Relaxed structures from a DFT study of a Si vacancy near the interface of pseudomorphic Si0.5Ge0.5 on Si(001)

They can include metastable forms and reference structures, such as a clean host or a free molecule. Learned potentials proposed many of the starting structures, and made any amorphous part.

A periodic cell (Ge60Si179, charge -4), relaxed in r2SCAN:
239
Lattice="12.174 0 0 0 12.174 0 0 0 33.1968" pbc="T T T"
Ge 7.915 0.599 0.712
Si 11.594 1.822 0.69
Si 3.049 3.025 0.747
Si 6.68 4.271 0.69
Ge 10.35 5.478 0.688
Ge 1.837 6.673 0.734
Si 5.472 7.968 0.71
Ge 9.123 9.168 0.722
Ge 0.634 10.313 0.718
Si 4.274 11.575 0.744
Ge 0.038 0.028 2.13
Si 3.665 1.214 2.131
Ge 7.264 2.461 2.131
Ge 11.009 3.634 2.12
Si 2.426 4.821 2.133
Ge 6.092 6.115 2.08
Si 1.241 8.502 2.148
Si 4.907 9.768 2.121
Ge 9.801 7.327 2.158
Si 8.494 10.969 2.152
Si 1.878 0.622 3.535
Si 5.459 1.799 3.538
Ge 9.143 3.053 3.549
Si 0.64 4.265 3.543
Ge 4.244 5.482 3.524
Si 11.654 7.893 3.55
Ge 3.072 9.154 3.535
Si 6.7 10.366 3.538
Ge 10.335 11.567 3.534
Ge 7.919 6.737 3.561
Si 6.1 0.009 4.921
Si 0.048 6.073 4.915
Si 3.671 7.312 4.931
Si 7.316 8.573 4.934
Ge 11.019 9.721 4.941
Si 2.484 11.013 4.927
Ge 9.754 1.226 5.019
Ge 1.247 2.437 4.967
Ge 4.883 3.627 4.969
Ge 8.527 4.883 5.003
Si 7.875 0.627 6.345
Ge 1.868 6.668 6.342
Ge 5.502 7.908 6.323
Si 4.285 11.606 6.296
Si 11.607 1.836 6.413
Si 3.057 3.068 6.394
Si 6.709 4.229 6.383
Ge 10.431 5.487 6.391
Ge 9.159 9.096 6.368
Ge 0.671 10.446 6.375
Si 7.294 2.42 7.738
Ge 4.872 9.79 7.723
Ge 8.58 11.009 7.749
Si 0.056 0.078 7.839
Ge 3.682 1.223 7.767
Si 11.047 3.643 7.781
Si 2.494 4.862 7.787
Ge 6.109 6.054 7.794
Si 9.779 7.287 7.813
Ge 1.222 8.537 7.761
Ge 9.165 3.026 9.097
Si 1.865 0.69 9.236
Si 5.51 1.873 9.159
Ge 0.684 4.264 9.239
Si 4.273 5.449 9.198
Si 7.966 6.696 9.152
Ge 3.052 9.158 9.195
Ge 6.725 10.379 9.167
Si 10.415 11.571 9.168
Ge 11.6 7.881 9.259
Ge 8.579 4.876 10.549
Si 2.421 11.012 10.543
Ge 6.129 0.071 10.593
Ge 9.794 1.212 10.586
Si 4.856 3.622 10.568
Ge 3.637 7.273 10.614
Ge 7.324 8.501 10.577
Si 10.937 9.762 10.567
Si 1.41 2.509 10.705
Si 0.195 6.095 10.706
Ge 0.597 10.38 11.944
Si 7.966 0.639 12.018
Ge 11.681 1.86 11.999
Ge 6.699 4.249 11.95
Ge 10.447 5.506 11.973
Si 5.5 7.851 11.96
Si 9.135 9.18 11.963
Ge 4.228 11.599 11.965
Si 3.166 3.265 12.175
Si 2.019 6.501 12.213
Si 3.693 1.291 13.325
Ge 1.197 8.461 13.301
Ge 4.852 9.688 13.329
Si 0.008 -0.001 13.391
Si 7.386 2.456 13.376
Ge 5.737 5.962 13.402
Ge 9.605 7.306 13.369
Si 8.553 10.978 13.353
Ge 11.171 3.734 13.467
Si 3.304 5.147 14.14
Ge 1.861 0.651 14.733
Si 7.72 6.599 14.714
Ge 6.704 10.364 14.746
Si 10.358 11.561 14.742
Ge 5.504 1.857 14.78
Si 9.197 3.102 14.755
Si 0.957 4.396 14.805
Ge 11.501 7.919 14.782
Ge 3.012 9.046 14.797
Si 4.649 3.779 15.948
Si 3.517 7.026 15.964
Ge 9.709 1.222 16.137
Si 8.436 4.856 16.12
Ge 7.237 8.444 16.144
Ge 1.202 2.482 16.198
Ge 12.143 6.051 16.202
Si 10.906 9.766 16.16
Ge 2.422 10.952 16.172
Si 6.064 12.172 16.165
Si 6.533 4.253 17.389
Si 5.308 7.794 17.412
Si 7.86 0.596 17.533
Si 3.083 3.032 17.541
Si 10.246 5.452 17.521
Si 9.093 9.115 17.521
Si 0.551 10.348 17.54
Si 4.263 11.558 17.55
Si 11.529 1.825 17.555
Si 1.815 6.713 17.553
Si 7.218 2.459 18.823
Si 6.024 6.056 18.833
Si 4.815 9.66 18.827
Si 3.638 1.206 18.908
Si 10.891 3.648 18.896
Si 2.407 4.856 18.886
Si 9.7 7.293 18.885
Si 1.179 8.524 18.902
Si 8.476 10.938 18.884
Si 12.134 12.17 18.905
Si 9.051 3.035 20.225
Si 0.57 4.255 20.24
Si 4.229 5.463 20.247
Si 7.851 6.683 20.215
Si 3.009 9.131 20.25
Si 6.639 10.299 20.217
Si 1.798 0.6 20.256
Si 5.455 1.818 20.256
Si 11.528 7.898 20.253
Si 10.301 11.552 20.253
Si 9.684 1.213 21.6
Si 1.178 2.43 21.608
Si 4.839 3.644 21.618
Si 8.474 4.866 21.594
Si 12.143 6.075 21.614
Si 3.623 7.295 21.606
Si 7.265 8.5 21.603
Si 10.918 9.726 21.614
Si 2.407 10.951 21.62
Si 6.055 12.144 21.591
Si 7.874 0.585 22.968
Si 11.522 1.818 22.964
Si 3.009 3.038 22.973
Si 6.664 4.255 22.977
Si 10.308 5.468 22.963
Si 1.799 6.688 22.973
Si 5.445 7.904 22.976
Si 9.093 9.114 22.972
Si 0.576 10.337 22.973
Si 4.236 11.562 22.976
Si 3.627 1.215 24.337
Si 7.276 2.421 24.331
Si 10.925 3.645 24.332
Si 2.409 4.864 24.339
Si 6.061 6.081 24.342
Si 9.712 7.292 24.337
Si 1.191 8.514 24.338
Si 4.846 9.734 24.338
Si 8.494 10.943 24.338
Si 12.143 12.169 24.333
Si 1.8 0.606 25.698
Si 5.454 1.822 25.703
Si 9.105 3.03 25.7
Si 0.581 4.258 25.699
Si 4.237 5.471 25.705
Si 7.89 6.687 25.707
Si 11.54 7.906 25.704
Si 3.02 9.127 25.701
Si 6.672 10.339 25.706
Si 10.323 11.556 25.702
Si 9.723 1.21 27.069
Si 1.201 2.436 27.064
Si 4.855 3.647 27.07
Si 8.504 4.858 27.067
Si 12.155 6.083 27.07
Si 3.633 7.301 27.065
Si 7.288 8.515 27.071
Si 10.939 9.735 27.069
Si 2.418 10.957 27.062
Si 6.069 12.17 27.066
Si 7.896 0.604 28.432
Si 11.554 1.823 28.429
Si 3.03 3.043 28.432
Si 6.683 4.252 28.437
Si 10.332 5.471 28.432
Si 1.812 6.696 28.434
Si 5.461 7.903 28.43
Si 9.114 9.128 28.436
Si 0.598 10.35 28.428
Si 4.245 11.563 28.43
Si 0.004 0.004 29.797
Si 3.643 1.217 29.797
Si 7.293 2.426 29.805
Si 10.953 3.648 29.799
Si 2.433 4.873 29.799
Si 6.074 6.08 29.799
Si 9.724 7.299 29.797
Si 1.213 8.531 29.797
Si 4.862 9.734 29.788
Si 8.513 10.959 29.8
Si 11.558 7.917 31.15
Si 1.832 0.605 31.175
Si 5.463 1.826 31.172
Si 9.128 3.037 31.163
Si 0.614 4.253 31.161
Si 4.257 5.478 31.177
Si 7.896 6.696 31.165
Si 3.047 9.133 31.165
Si 6.682 10.349 31.158
Si 10.352 11.573 31.154
Si 9.77 1.222 32.527
Si 1.239 2.438 32.54
Si 4.851 3.648 32.548
Si 8.49 4.858 32.515
Si 0.009 6.092 32.495
Si 3.674 7.319 32.534
Si 7.282 8.526 32.524
Si 10.96 9.748 32.505
Si 2.477 10.96 32.538
Si 6.06 12.166 32.525

A periodic cell (Ge60Si179, charge -3, net moment 1 μB), relaxed in r2SCAN:
239
Lattice="12.174 0 0 0 12.174 0 0 0 33.1968" pbc="T T T"
Ge 7.906 0.597 0.704
Si 11.588 1.82 0.687
Si 3.042 3.024 0.745
Si 6.671 4.268 0.686
Ge 10.341 5.472 0.681
Ge 1.83 6.67 0.731
Si 5.462 7.966 0.703
Ge 9.114 9.163 0.714
Ge 0.625 10.312 0.714
Si 4.265 11.574 0.739
Ge 0.021 0.022 2.125
Si 3.65 1.208 2.126
Ge 7.247 2.454 2.123
Ge 10.993 3.628 2.114
Si 2.411 4.816 2.129
Ge 6.07 6.11 2.07
Ge 9.78 7.317 2.145
Si 1.223 8.497 2.139
Si 4.887 9.764 2.11
Si 8.476 10.962 2.139
Si 1.86 0.615 3.528
Si 5.442 1.793 3.532
Ge 9.124 3.042 3.538
Si 0.622 4.258 3.536
Ge 4.225 5.476 3.519
Ge 7.894 6.731 3.545
Si 11.63 7.879 3.532
Ge 3.051 9.149 3.525
Si 6.678 10.364 3.522
Ge 10.314 11.557 3.519
Si 0.019 6.065 4.903
Si 3.643 7.307 4.92
Si 7.279 8.567 4.911
Ge 10.985 9.701 4.918
Si 2.459 11.004 4.918
Si 6.078 12.173 4.912
Ge 9.721 1.209 5.005
Ge 1.218 2.426 4.958
Ge 4.857 3.617 4.961
Ge 8.492 4.872 4.981
Si 7.849 0.612 6.343
Ge 1.837 6.664 6.329
Ge 5.47 7.905 6.309
Ge 9.114 9.096 6.337
Ge 0.635 10.42 6.345
Si 4.262 11.597 6.286
Si 11.569 1.814 6.391
Si 3.029 3.055 6.381
Si 6.682 4.217 6.372
Ge 10.389 5.479 6.363
Si 7.262 2.407 7.731
Si 10.981 3.623 7.74
Ge 4.85 9.785 7.715
Ge 8.545 10.988 7.749
Si -0.001 0.035 7.802
Ge 3.652 1.21 7.755
Si 2.457 4.851 7.762
Ge 6.078 6.049 7.77
Si 9.713 7.284 7.768
Ge 1.197 8.531 7.753
Ge 9.12 3.019 9.1
Si 7.924 6.692 9.138
Si 1.813 0.619 9.174
Si 5.481 1.854 9.154
Ge 0.617 4.24 9.169
Si 4.239 5.441 9.167
Ge 11.519 7.905 9.193
Ge 3.033 9.161 9.189
Ge 6.696 10.36 9.177
Si 10.377 11.549 9.172
Si 4.845 3.628 10.537
Ge 8.494 4.869 10.544
Ge 6.098 0.056 10.599
Ge 9.732 1.19 10.58
Si 1.271 2.422 10.579
Si 0.031 6.08 10.574
Ge 3.659 7.277 10.584
Ge 7.29 8.478 10.59
Si 10.914 9.746 10.583
Si 2.406 11.005 10.558
Si 7.918 0.641 12.036
Ge 11.615 1.817 11.987
Si 3.052 3.08 11.961
Ge 6.624 4.293 11.991
Ge 10.365 5.494 11.957
Si 1.838 6.592 11.968
Si 5.492 7.805 12.009
Si 9.107 9.173 11.975
Ge 0.6 10.342 11.964
Ge 4.213 11.598 11.996
Ge 4.865 9.673 13.347
Si 3.67 1.298 13.363
Si 7.313 2.472 13.381
Ge 11.03 3.685 13.433
Si 2.69 4.926 13.381
Ge 9.606 7.31 13.39
Ge 1.237 8.435 13.351
Si 8.539 10.984 13.364
Si 0 12.15 13.394
Ge 5.646 5.948 13.549
Ge 1.864 0.585 14.747
Si 0.799 4.312 14.71
Si 7.725 6.623 14.738
Ge 5.431 2.038 14.827
Si 9.115 3.098 14.766
Ge 11.518 7.912 14.789
Ge 3.125 8.855 14.849
Ge 6.694 10.409 14.775
Si 10.354 11.558 14.751
Ge 9.728 1.237 16.142
Si 4.75 4.068 16.112
Si 3.801 6.863 16.145
Si 6.051 0.096 16.158
Ge 1.269 2.478 16.176
Si 8.479 4.893 16.151
Ge 0.06 6.05 16.182
Ge 7.277 8.484 16.177
Si 10.943 9.771 16.17
Ge 2.482 10.853 16.16
Si 7.878 0.62 17.539
Si 11.576 1.847 17.541
Si 3.131 3.105 17.545
Si 6.645 4.286 17.516
Si 10.327 5.46 17.516
Si 9.139 9.133 17.538
Si 0.597 10.341 17.543
Si 1.917 6.69 17.556
Si 5.416 7.863 17.552
Si 4.29 11.573 17.551
Si 0.006 0.01 18.891
Si 3.663 1.239 18.89
Si 7.287 2.462 18.883
Si 10.94 3.656 18.906
Si 2.431 4.864 18.941
Si 6.113 6.093 18.931
Si 9.758 7.3 18.89
Si 1.231 8.511 18.893
Si 4.876 9.727 18.894
Si 8.511 10.961 18.891
Si 10.346 11.572 20.249
Si 1.835 0.62 20.253
Si 5.483 1.83 20.264
Si 9.116 3.043 20.261
Si 0.596 4.26 20.276
Si 4.273 5.479 20.278
Si 7.937 6.703 20.275
Si 11.58 7.906 20.259
Si 3.045 9.145 20.261
Si 6.697 10.34 20.264
Si 6.092 0 21.622
Si 9.737 1.218 21.623
Si 1.212 2.432 21.628
Si 4.875 3.652 21.636
Si 8.531 4.871 21.632
Si 0 6.088 21.636
Si 3.657 7.313 21.625
Si 7.318 8.525 21.634
Si 10.958 9.74 21.613
Si 2.436 10.967 21.623
Si 7.915 0.607 22.988
Si 11.563 1.823 22.99
Si 3.043 3.044 22.987
Si 6.702 4.263 22.993
Si 10.352 5.479 22.998
Si 1.832 6.7 22.988
Si 5.484 7.918 22.988
Si 9.14 9.137 22.992
Si 0.608 10.352 22.98
Si 4.264 11.57 22.985
Si 3.653 1.22 24.349
Si 2.437 4.871 24.35
Si 1.215 8.526 24.347
Si 4.873 9.743 24.348
Si 7.311 2.435 24.352
Si 10.961 3.651 24.356
Si 6.089 6.09 24.352
Si 9.742 7.307 24.355
Si 8.525 10.959 24.355
Si 12.172 12.172 24.352
Si 1.827 0.612 25.711
Si 5.481 1.827 25.711
Si 9.135 3.042 25.718
Si 0.613 4.265 25.715
Si 4.263 5.478 25.713
Si 7.915 6.697 25.716
Si 11.568 7.917 25.717
Si 3.044 9.134 25.707
Si 6.697 10.348 25.714
Si 10.349 11.567 25.719
Si 6.087 0 27.074
Si 9.742 1.218 27.083
Si 1.221 2.439 27.076
Si 4.874 3.651 27.075
Si 8.523 4.868 27.078
Si 0.001 6.09 27.079
Si 3.649 7.306 27.07
Si 7.304 8.521 27.078
Si 10.956 9.741 27.082
Si 2.437 10.96 27.071
Si 7.91 0.609 28.438
Si 11.571 1.829 28.44
Si 3.048 3.046 28.438
Si 6.697 4.257 28.441
Si 10.349 5.478 28.44
Si 1.828 6.701 28.44
Si 5.474 7.908 28.433
Si 9.127 9.132 28.443
Si 0.613 10.355 28.435
Si 4.26 11.567 28.435
Si 0.012 0.005 29.803
Si 3.651 1.218 29.8
Si 7.299 2.428 29.808
Si 10.96 3.652 29.805
Si 2.44 4.875 29.801
Si 6.08 6.082 29.8
Si 9.731 7.302 29.802
Si 1.219 8.532 29.8
Si 4.867 9.735 29.79
Si 8.518 10.961 29.805
Si 1.837 0.607 31.177
Si 5.466 1.828 31.172
Si 9.131 3.038 31.163
Si 0.619 4.256 31.163
Si 4.26 5.479 31.177
Si 7.899 6.696 31.164
Si 11.562 7.919 31.152
Si 3.049 9.134 31.164
Si 6.684 10.349 31.158
Si 10.355 11.574 31.154
Si 9.766 1.221 32.526
Si 1.235 2.436 32.54
Si 4.846 3.646 32.546
Si 8.484 4.854 32.512
Si 0.005 6.091 32.496
Si 3.667 7.317 32.531
Si 7.276 8.523 32.52
Si 10.954 9.746 32.505
Si 2.471 10.959 32.537
Si 6.055 12.164 32.522

A periodic cell (Ge60Si179, charge -3, net moment 1 μB), relaxed in r2SCAN:
239
Lattice="12.174 0 0 0 12.174 0 0 0 33.1968" pbc="T T T"
Ge 7.914 0.6 0.711
Si 11.594 1.822 0.691
Si 3.049 3.026 0.747
Si 6.681 4.272 0.691
Ge 10.351 5.478 0.688
Ge 1.838 6.673 0.734
Si 5.472 7.968 0.709
Ge 9.123 9.167 0.722
Ge 0.633 10.314 0.718
Si 4.275 11.574 0.745
Ge 0.037 0.028 2.131
Si 3.665 1.214 2.131
Ge 7.265 2.462 2.132
Ge 11.009 3.635 2.12
Si 2.427 4.822 2.133
Ge 6.091 6.116 2.08
Si 1.241 8.502 2.147
Si 4.907 9.767 2.121
Ge 9.801 7.327 2.157
Si 8.494 10.969 2.151
Si 1.877 0.622 3.535
Si 5.459 1.8 3.538
Ge 9.144 3.053 3.55
Si 0.641 4.266 3.542
Ge 4.244 5.482 3.525
Si 11.653 7.893 3.55
Ge 3.071 9.153 3.535
Si 6.701 10.366 3.539
Ge 10.334 11.567 3.534
Ge 7.919 6.737 3.56
Si 6.1 0.009 4.92
Si 0.048 6.074 4.915
Si 3.671 7.312 4.931
Si 7.316 8.572 4.936
Ge 11.018 9.721 4.941
Si 2.483 11.013 4.927
Ge 9.754 1.227 5.02
Ge 1.246 2.438 4.967
Ge 4.883 3.627 4.97
Ge 8.526 4.883 5.003
Si 7.874 0.628 6.345
Ge 1.868 6.668 6.342
Ge 5.501 7.908 6.323
Si 4.285 11.606 6.296
Si 11.607 1.836 6.413
Si 3.058 3.068 6.394
Si 6.709 4.229 6.383
Ge 10.431 5.486 6.39
Ge 9.161 9.096 6.369
Ge 0.67 10.447 6.375
Si 7.294 2.421 7.74
Ge 4.871 9.79 7.723
Ge 8.579 11.009 7.748
Si 0.056 0.079 7.84
Ge 3.682 1.223 7.766
Si 11.046 3.644 7.781
Si 2.494 4.862 7.786
Ge 6.109 6.055 7.793
Si 9.781 7.285 7.815
Ge 1.221 8.537 7.76
Ge 9.165 3.026 9.099
Si 1.865 0.69 9.236
Si 5.509 1.873 9.159
Ge 0.684 4.263 9.238
Si 4.272 5.449 9.198
Si 7.966 6.696 9.152
Ge 3.05 9.159 9.194
Ge 6.725 10.379 9.166
Si 10.413 11.571 9.168
Ge 11.603 7.88 9.261
Ge 8.578 4.877 10.55
Si 2.421 11.013 10.544
Ge 6.129 0.071 10.593
Ge 9.794 1.212 10.587
Si 4.857 3.623 10.569
Ge 3.638 7.275 10.612
Ge 7.324 8.501 10.575
Si 10.935 9.761 10.567
Si 1.409 2.509 10.705
Si 0.196 6.092 10.708
Ge 0.595 10.381 11.943
Si 7.966 0.639 12.018
Ge 11.681 1.859 11.999
Ge 6.698 4.248 11.951
Ge 10.446 5.505 11.973
Si 5.499 7.853 11.959
Si 9.133 9.18 11.962
Ge 4.228 11.599 11.964
Si 3.167 3.264 12.176
Si 2.021 6.506 12.213
Si 3.694 1.289 13.326
Ge 1.195 8.464 13.302
Ge 4.851 9.689 13.329
Si 0.007 -0.001 13.392
Si 7.387 2.455 13.376
Ge 5.733 5.963 13.399
Ge 9.602 7.305 13.368
Si 8.553 10.977 13.353
Ge 11.172 3.734 13.466
Si 3.302 5.147 14.132
Ge 1.86 0.65 14.734
Si 7.716 6.598 14.716
Ge 6.703 10.363 14.745
Si 10.357 11.56 14.743
Ge 5.505 1.854 14.78
Si 9.197 3.102 14.756
Si 0.96 4.394 14.805
Ge 11.498 7.919 14.78
Ge 3.01 9.047 14.798
Si 4.647 3.775 15.945
Si 3.516 7.027 15.962
Ge 9.709 1.222 16.138
Si 8.435 4.856 16.12
Ge 7.236 8.444 16.145
Ge 1.203 2.48 16.199
Ge 12.144 6.052 16.2
Si 10.906 9.765 16.16
Ge 2.421 10.953 16.172
Si 6.065 12.17 16.166
Si 6.53 4.255 17.387
Si 5.307 7.793 17.412
Si 7.86 0.596 17.533
Si 3.083 3.03 17.542
Si 10.247 5.451 17.519
Si 9.092 9.115 17.52
Si 0.55 10.347 17.54
Si 11.529 1.825 17.555
Si 1.815 6.713 17.552
Si 4.263 11.556 17.55
Si 7.215 2.46 18.821
Si 6.023 6.056 18.833
Si 4.814 9.66 18.828
Si 3.638 1.205 18.909
Si 10.891 3.648 18.896
Si 2.408 4.856 18.886
Si 9.701 7.292 18.883
Si 1.18 8.524 18.903
Si 8.476 10.937 18.885
Si 12.134 12.17 18.905
Si 9.049 3.037 20.223
Si 0.57 4.254 20.239
Si 4.229 5.463 20.248
Si 7.851 6.682 20.214
Si 6.638 10.299 20.216
Si 1.798 0.599 20.255
Si 5.455 1.818 20.257
Si 11.527 7.898 20.252
Si 3.009 9.13 20.251
Si 10.302 11.551 20.253
Si 9.683 1.214 21.598
Si 1.179 2.429 21.608
Si 4.84 3.644 21.618
Si 8.474 4.866 21.595
Si 12.143 6.075 21.613
Si 3.623 7.295 21.607
Si 7.265 8.5 21.602
Si 10.918 9.725 21.614
Si 2.407 10.951 21.621
Si 6.056 12.143 21.591
Si 7.875 0.584 22.968
Si 11.521 1.819 22.962
Si 3.009 3.037 22.973
Si 6.665 4.255 22.978
Si 10.309 5.468 22.963
Si 1.799 6.688 22.974
Si 5.446 7.904 22.975
Si 9.093 9.114 22.972
Si 0.576 10.337 22.974
Si 4.236 11.561 22.975
Si 3.628 1.215 24.337
Si 7.278 2.421 24.332
Si 10.926 3.645 24.333
Si 2.41 4.864 24.339
Si 6.062 6.081 24.343
Si 9.712 7.292 24.337
Si 1.191 8.514 24.339
Si 4.847 9.734 24.338
Si 8.495 10.942 24.339
Si 12.142 12.17 24.332
Si 1.8 0.607 25.697
Si 5.455 1.822 25.702
Si 9.106 3.03 25.7
Si 0.582 4.258 25.699
Si 4.237 5.471 25.705
Si 7.891 6.687 25.707
Si 11.541 7.906 25.704
Si 3.021 9.126 25.701
Si 6.672 10.339 25.706
Si 10.323 11.556 25.703
Si 9.723 1.21 27.07
Si 1.201 2.436 27.064
Si 4.856 3.647 27.07
Si 8.505 4.858 27.068
Si 12.156 6.084 27.07
Si 3.634 7.301 27.065
Si 7.289 8.515 27.07
Si 10.94 9.735 27.07
Si 2.418 10.957 27.061
Si 6.07 12.17 27.066
Si 7.896 0.605 28.433
Si 11.555 1.823 28.431
Si 3.031 3.043 28.432
Si 6.683 4.252 28.438
Si 10.333 5.471 28.433
Si 1.812 6.697 28.434
Si 5.462 7.904 28.429
Si 9.114 9.128 28.436
Si 0.599 10.35 28.428
Si 4.245 11.564 28.429
Si 0.005 0.003 29.798
Si 3.644 1.217 29.797
Si 7.294 2.427 29.806
Si 10.954 3.648 29.8
Si 2.434 4.873 29.798
Si 6.075 6.081 29.799
Si 9.725 7.3 29.798
Si 1.213 8.531 29.797
Si 4.862 9.735 29.787
Si 8.513 10.959 29.801
Si 1.833 0.605 31.175
Si 5.463 1.827 31.172
Si 9.128 3.037 31.163
Si 0.615 4.254 31.161
Si 4.257 5.479 31.176
Si 7.896 6.696 31.165
Si 11.558 7.918 31.15
Si 3.047 9.133 31.163
Si 6.682 10.349 31.157
Si 10.353 11.573 31.154
Si 9.77 1.222 32.528
Si 1.239 2.437 32.541
Si 4.852 3.649 32.549
Si 8.491 4.858 32.516
Si 0.009 6.093 32.496
Si 3.674 7.32 32.534
Si 7.282 8.526 32.524
Si 10.96 9.748 32.507
Si 2.477 10.96 32.539
Si 6.06 12.166 32.526
